At the DFT-r2SCAN level, Ba2 Gd2 O5 [P4mm, tetragonal] shows a Δa/a0 in percent at a ΔV/V0 of 1% of 0.17 and a relative change in cell parameter c (%) for a relative volume change of 1% of 0.66.
At the DFT-r2SCAN level, GaRuO4 [P21/c] shows a Δa/a0 in percent at a ΔV/V0 of 1% of 0.31, a percent change in lattice parameter b per 1% change in volume of 0.48 and a relative change in cell parameter c (%) for a relative volume change of 1% of 0.25.
At the r2SCAN+rVV10 level, cinnabar (HgS) [P3221] shows a Δa/a0 in percent at a ΔV/V0 of 1% of 0.40 and a relative change in cell parameter c (%) for a relative volume change of 1% of 0.19.
At the DFT-r2SCAN level, N4 Sc3 Zr1 [Cmmm, orthorhombic] shows a Δa/a0 in percent at a ΔV/V0 of 1% of 0.33, a percent change in lattice parameter b per 1% change in volume of 0.34 and a relative change in cell parameter c (%) for a relative volume change of 1% of 0.33.
According to DFT-r2SCAN, Sc1 Te1 [P6₃/mmc, hexagonal] has a Δa/a0 in percent at a ΔV/V0 of 1% of 0.37 and a relative change in cell parameter c (%) for a relative volume change of 1% of 0.26.
According to DFT-r2SCAN, Bi2 Ca2 O7 [Imma, orthorhombic] has a Δa/a0 in percent at a ΔV/V0 of 1% of 0.28, a percent change in lattice parameter b per 1% change in volume of 0.34 and a relative change in cell parameter c (%) for a relative volume change of 1% of 0.38.
According to DFT-r2SCAN, Co1 Ga1 Zr1 [P6̄2m, hexagonal] has a Δa/a0 in percent at a ΔV/V0 of 1% of 0.29 and a relative change in cell parameter c (%) for a relative volume change of 1% of 0.43.
At the DFT-r2SCAN level, marcasite-type RuAs₂ [Pnnm, orthorhombic] shows a Δa/a0 in percent at a ΔV/V0 of 1% of 0.24, a percent change in lattice parameter b per 1% change in volume of 0.29 and a relative change in cell parameter c (%) for a relative volume change of 1% of 0.46.
According to DFT-r2SCAN, YMn2Ge2 [I4/mmm] has a Δa/a0 in percent at a ΔV/V0 of 1% of 0.33 and a relative change in cell parameter c (%) for a relative volume change of 1% of 0.33.
According to DFT-r2SCAN, Al3 B2 Ru4 [P4/mmm, tetragonal] has a Δa/a0 in percent at a ΔV/V0 of 1% of 0.34 and a relative change in cell parameter c (%) for a relative volume change of 1% of 0.32.
According to DFT-r2SCAN, KH2PO3S [Cm] has a Δa/a0 in percent at a ΔV/V0 of 1% of 0.38, a percent change in lattice parameter b per 1% change in volume of 0.19 and a relative change in cell parameter c (%) for a relative volume change of 1% of 0.45.
At the DFT-r2SCAN level, chalcopyrite CdSiP₂ shows a Δa/a0 in percent at a ΔV/V0 of 1% of 0.31 and a relative change in cell parameter c (%) for a relative volume change of 1% of 0.38.
According to r2SCAN+U, pseudobrookite-type FeTi₂O₅ has a Δa/a0 in percent at a ΔV/V0 of 1% of 0.25, a percent change in lattice parameter b per 1% change in volume of 0.34 and a relative change in cell parameter c (%) for a relative volume change of 1% of 0.41.
According to DFT-r2SCAN, La1 Mg2 Ni1 [Cmcm, orthorhombic] has a Δa/a0 in percent at a ΔV/V0 of 1% of 0.34, a percent change in lattice parameter b per 1% change in volume of 0.30 and a relative change in cell parameter c (%) for a relative volume change of 1% of 0.36.
According to DFT-r2SCAN, Bi6 Ca4 O13 [Amm2, orthorhombic] has a Δa/a0 in percent at a ΔV/V0 of 1% of 0.23, a percent change in lattice parameter b per 1% change in volume of 0.52 and a relative change in cell parameter c (%) for a relative volume change of 1% of 0.25.
At the DFT-r2SCAN level, Pt5ZnAs [P4/mmm] shows a Δa/a0 in percent at a ΔV/V0 of 1% of 0.29 and a relative change in cell parameter c (%) for a relative volume change of 1% of 0.42.